Computed values

Formula, Symmetry, System, Method, Remark, Result
surface reaction between N(CH3)2* and CH3OH* giving HN(CH3)2* and CH3O* on tungsten (110), -, -, optB88-vdW//rev-vdW-DF2, not checked against measurements, energy of reaction with all species adsorbed separately -0.78 eV
"orthorhombic Hf0.5Zr0.5O2 MIM capacitor with (111)-oriented TiN electrodes, 5.6 added O atoms per nm² and one N replaced by F", -, "at a depth of 1.0 Å into the electrode from interface 1, bonded to 6 Ti, 6.3×10¹³ cm⁻²", HSE06, one site in one model; run without spin, QTAIM atomic charge of F -0.91 e
gas-phase dissociative electron attachment e⁻ + Ni(CO)3(NCMe) → Ni(CO)3⁻ + MeCN, -, NCMe: acetonitrile, PBE0-D3(BJ)//ωB97X-D3(BJ), not checked against measurements; the double hybrid and the other functionals disagree, reaction threshold energy from thermochemistry at 0 K -0.60 eV
polar orthorhombic (Pca21) ZrO2 with Lu on 12.5% of the cation sites and Ta on 12.5% of the cation sites, -, "unstressed, disorder represented by a single Zr24Lu4Ta4O64 quasirandom cell", r2SCAN+rVV10, not checked against measurements, unit-cell parameter a 5.266 Å; unit-cell dimension along the b axis 5.058 Å; lattice constant c 5.084 Å
HfO2 with an amorphous structure, -, "reaction Hf-O + CH3OH → Hf-OCH3 + H-O of one molecule with one Hf-O bond, one scissile bond of 1.92 Å selected for a low-lying transition state, with 7 O around the target Hf and 2 Hf around the leaving O, whose other bond is at 113° to it", PBE0-D3(BJ) on r2SCAN+rVV10 geometries, the same calculation in r2SCAN+rVV10 missed its lab check on reaction energies; a learned potential made the glass; other bonds change too; the search is unsure in glasses with a metal; the molecule falls apart with no barrier; the attacked bond doesn't fully break, "reaction energy ΔE referenced to the isolated molecule and the bare glass, negative if favorable -0.39 eV"
atomic phosphorus adsorbed as a layer on Pt(111), -, lateral cell area: 1.29 nm², RPBE//rev-vdW-DF2, the surface itself rearranges, "ΔE_f per adsorbate at 9.3 nm^-2 vs. PH3(g) and H2(g), mean -0.87 eV; ΔE_f per adsorbate at 11.7 nm^-2 vs. PH3(g) and H2(g), mean -0.63 eV"
gas-phase reaction Zr(N(CH3)2)3Cp → ZrH(N(CH3)2)2Cp + CH3NCH2, -, -, ωB97M(2)//PBE0-D3(BJ), the same calculation in ωB97M-V missed its lab check on main-group barriers; the saddle lies below the separated products, enthalpy barrier at 298 K for one step 177.1 kJ mol⁻¹
a-InGaZnO (In:Ga:Zn = 2:2:1), -, "O atom (bonded to 4 In; 3.00 Å from the defect) at interstitial H (charge -1; as H on metal; nearest metals Ga at 1.6 Å, In at 2.7 Å, Zn at 2.8 Å, In at 3.1 Å and Ga at 3.5 Å)", r2SCAN, "not checked against measurements; a learned potential made the glass; usually not the lowest form at this charge; includes a lasting rearrangement of the glass; without the cell's charged background, about 0.2 eV higher per unit of positive charge; with the core hole its sign may differ", O 1s BE shift (initial state only) vs. mean O BE of the defect-free film 0.64 eV; defect-induced initial-state shift in the O 1s binding energy of the same atom -0.02 eV
cobalt disilicide, "Fm-3m, no. 225", Ni_Co center, LAK + defect scattering theory, not checked against measurements, dρ_0/dc (c → 0) 0.649 μΩ cm per at.%
NH2⁻ + SiCl(NH2)2 fragmentation channel in DEA to gaseous SiCl(NH2)3, -, -, CCSD(T)//ωB97X-D3(BJ), not checked against measurements, reaction threshold energy from thermochemistry at 0 K 4.07 eV
scandium trialuminide, "Pm-3m, no. 221", "isolated [100] nanowire with a diameter of 0.46 nm, made, periodic Al3Sc cell of 4 atoms, current parallel to the wire, at 300 K", PBEsol on rescaled r2SCAN geometries, not checked against measurements, ballistic conductance G_b with E_F shifted by -0.2 eV 2.83 G₀; ballistic conductance G_b with E_F shifted by -0.1 eV 2.42 G₀; ballistic conductance G_b with E_F shifted by +0.1 eV 1.89 G₀; ballistic conductance G_b with E_F shifted by +0.2 eV 1.55 G₀
amorphous ternary oxide containing gallium and zinc in a mole ratio of 1 to 1, -, "O atom (neighbours Ga at 1.84 Å (which has 4 O), Zn at 1.86 Å (3 O), Zn at 1.87 Å (4 O); 2.8 Å from the defect) at interstitial H (charge 0; as H on metal; nearest metals Zn at 1.8 Å, Zn at 1.9 Å, Zn at 3.0 Å, Ga at 3.2 Å and Zn at 3.3 Å)", LAK on r2SCAN geometries, a learned potential made the glass; the structure isn't a minimum in HSE06; this form is never the stable one in HSE06, isotropic ¹⁷O hyperfine constant a_iso -18.5 MHz; principal value of A(¹⁷O) with the smallest magnitude -2.2 MHz; intermediate-magnitude principal value of the ¹⁷O hyperfine tensor -2.3 MHz; ¹⁷O hyperfine principal value (largest in magnitude) -51.0 MHz
splitting of Co(CO)2(NO)* into Co(CO)2* + NO* on the mixed cobalt/silicon-terminated CoSi(100) surface, -, -, rev-vdW-DF2, this method missed its lab check; no saddle was found on the path, "top of the proposed energy profile, referenced to the adsorbed reactant 0.24 eV"
outward diffusion of O at the Si-terminated C54-TiSi2(111) surface, -, "axes a < b < c, 1.5 O atoms/nm², from its most stable site 2.15 to 4.3 Å deep to that up to 2.15 Å deep", BEEF-vdW + harmonic transition-state theory on rescaled rev-vdW-DF2 geometries and vibrations, not checked against measurements; the clean surface is partly reconstructed, log₁₀ rate constant (s⁻¹) at 200 °C 8.0; log₁₀ rate constant (s⁻¹) at 300 °C 8.9; log₁₀ rate constant (s⁻¹) at 400 °C 9.5
O⁺ fragment ion production via e⁻ + TeOBr2 → TeBr2 + O⁺ + 2e⁻ in the gas phase, -, -, r2SCAN-D4//ωB97X-D3(BJ), not checked against measurements, reaction threshold energy from thermochemistry at 0 K 17.54 eV
gas-phase reaction Sc(SiH3)Cl2 → ScCl2 + SiH3, -, -, a collision-limit estimate on CCSD(T)//PBE0-D3(BJ), not checked against measurements, upper bound on log10(k∞/s⁻¹) at 200 °C -8.9; upper bound on log10(k∞/s⁻¹) at 300 °C -4.3; upper bound on log10(k∞/s⁻¹) at 400 °C -1.2
α-cristobalite SiO2(101) with 4.9 single silanols per nm², -, "reaction O-Hf(NEtMe)3* + H2O + H2O → O-Hf(NEtMe)2(OH)* + HNEtMe + H2O (co-reactant's ligand exchange; following O-H* + Hf(NEtMe)4 → O-Hf(NEtMe)3* + HNEtMe; the grafted Hf is bonded to one O and one OH of the surface), 1.63 nm² cell", r2SCAN+rVV10, -, minimum possible magnitude of the imaginary frequency at the saddle point 736 cm^-1
dication [Ir(NH3)(OH)(H2O)4]²⁺ in water, -, "octahedral structure, 2S + 1 = 1", ωB97M-V/SMD//B3LYP-D4 with no outer waters, -, intrinsic atomic orbital (IAO) charge of the Ir atom 1.31 e; intrinsic atomic orbital charge on the ammonia ligand 0.36 e; IAO fragment charge of the hydroxido ligand -0.56 e; mean IAO fragment charge per aquo ligand 0.22 e; highest IAO charge on any H atom 0.452 e
gaseous Ir(EtCp)(C2H4)2⁺, -, "doublet, cation of: (ethylcyclopentadienyl)bis(ethylene)iridium", ωB97X-D3(BJ), -, length of the shortest bond between central Ir and ligand C 2.168 Å; maximum centre-to-ligand Ir–C distance 2.237 Å; C2H4-Ir-C2H4 angle 94 degrees; smallest C2H4-Ir-EtCp angle 130 degrees; largest C2H4-Ir-EtCp angle 132 degrees
Ta6S, "P-1, no. 2", "r2SCAN cell and atomic positions, with b > c > a", HSE06, -, ⟨v_F⟩ 3.05 ×10⁵ m/s
Ni2Ga, "P63/mmc, no. 194", r2SCAN-relaxed structure, PBEsol + Boltzmann transport with a constant relaxation time, the same calculation in r2SCAN missed its lab check on Hall coefficients for a constant mean free path; the lattice has imaginary phonons at 295 K in one or more functionals; a component's sign depends on the scattering that is assumed; so anisotropic that a polycrystal's value can lie far from the mean, "normal Hall coefficient at 295 K (low field along a, negative for n-type conduction) -0.461 ×10⁻¹⁰ m³/C; low-field ordinary Hall coefficient R_H at 295 K for B ∥ c 1.78 ×10⁻¹⁰ m³/C; ordinary Hall effect (OHE) coefficient averaged over orientations at 295 K (weak field, negative for electrons) 0.287 ×10⁻¹⁰ m³/C"
low-density amorphous structure of InGaZnO4 at 4.75 grams per cubic centimetre, -, "Zn atom (bonded to 4 O at 1.88 to 2.08 Å), quenched structure 7, no defects", r2SCAN with semicore states, such values missed their lab check; a learned potential made the glass, ⁶⁷Zn quadrupole coupling constant (C_Q) -26.2 MHz
orthorhombic antipolar polymorph of Hf0.5Zr0.5O2 with Pbca symmetry, -, "unstressed, disorder represented by a single Hf16Zr16O64 quasirandom cell", HSE06 on r2SCAN+rVV10 geometries, -, computed band gap 5.67 eV
the gas-phase reaction AsBr → As + Br, -, -, a collision-limit estimate on ωB97M-V//PBE0-D3(BJ), not checked against measurements, upper bound on log10(k∞/s⁻¹) at 200 °C -12.9; upper bound on log10(k∞/s⁻¹) at 300 °C -8.1; upper bound on log10(k∞/s⁻¹) at 400 °C -4.8